Simulation summary

| compound | symmetry | case | functional | remark | E$_{form}$ [eV] |
|---|---|---|---|---|---|
| Rb2KCoH6 | Fm-3m | neutral H vacancy, 40-atom cell, from the pure elements | PET-OMat-S (machine-learned potential) | - | 1.21 |
| MgLa4Zn | P4/mmm | neutral Mg-on-Zn antisite, 24-atom cell, from the pure elements | r2SCAN | - | 0.52 |
| trigonal OsCd$_{2}$C$_{6}$N$_{6}$ | P$\bar{3}$1m | neutral N monovacancy, 30-atom cell, from the pure elements | HSE06 | doubtful: it includes the strain energy of another functional's geometry | 4.62 |
| tetragonal CdSnAs$_{2}$ | P$\bar{4}$m2 | neutral Cd monovacancy, 32-atom cell, from the pure elements | PET-OMat-S (machine-learned potential) | - | 1.65 |
| tetragonal MnPd$_{9}$Ga$_{2}$ | P4/mmm | neutral Mn-on-Pd antisite (site 2 of 4), 48-atom cell, from the pure elements | PET-OMat-S (machine-learned potential) | not the ground state | -0.36 |
| Ga6Al2P7Sb | P1 | neutral Ga-on-P antisite (site 7 of 7), 32-atom cell, from the pure elements | rev-vdW-DF2 | doubtful: it includes the strain energy of another functional's geometry | 2.27 |
| triclinic BaCuN | P$\bar{1}$ | neutral H in an interstitial position, 36-atom cell, from the pure elements | MACE-MPA-0 (machine-learned potential) | - | -0.26 |
| rhombohedral ScFe$_{3}$ | R$\bar{3}$m | neutral Fe-on-Sc antisite (20-fold site), 36-atom cell, Fe-rich | PET-OMat-S (machine-learned potential) | - | 1.89 |
| HfPd14Al | P4/mmm | neutral C interstitial, 32-atom cell, from the pure elements | MS-B86bl | doubtful: it includes the strain energy of another functional's geometry | 0.69 |
| monoclinic ScGe$_{2}$ | C2/c | neutral Sc monovacancy, 48-atom cell, Ge-rich | MACE-MPA-0 (machine-learned potential) | - | 1.42 |
| tetragonal Mg$_{5}$ZnGa$_{4}$ | P4/mmm | neutral Ga monovacancy (site 2 of 2), 40-atom cell, from the pure elements | PBEsol | - | 0.38 |
| monoclinic In$_{4}$PAs$_{3}$ | Pm | neutral H in an interstitial position, 32-atom cell, from the pure elements | PBEsol | doubtful | 1.10 |